Within r²SCAN+rVV10, an N atom (bonded to 2 C, and to Hf of the surface) of intact adsorbed pyridine on clean m-HfO2(-111) (coverage = 0.76/nm2) is found to have a length of the N–C bond of 1.34 Å, a N–Hf(surf) bond length of 2.37 Å and a z coordinate relative to the highest non-hydrogen atom of the slab without adsorbate of 1.0 Å.
the gas-phase dissociation PCl2(SMe) → PCl2 + SMe was studied in ωB97M-V//ωB97X-D3(BJ) (remark: not checked against measurements), where its energy required to break the bond at T = 0 K equals 2.68 eV.
Within HSE06, iridium in an interstitial position (Ir_i) in β-Si3N4 (global-minimum configuration found for each charge state) (remark: not checked against measurements) is found to have a V_rel (q = 0) of 4.4 Å^3.
Palladium in an interstitial position (Pd_i) in 2H-WSe2 (best-case growth conditions for incorporation, μ_Pd = -0.07 eV with the elemental standard state as zero) was studied in r²SCAN+rVV10 with HSE06 band edges (remark: a lower state may be missing; not checked against measurements), where its formation energy E_f of the defect with charge 0 for a Fermi level at the top of the valence band equals 1.68 eV and its ΔHf (EF = E_VBM + Eg/2) equals 1.68 eV.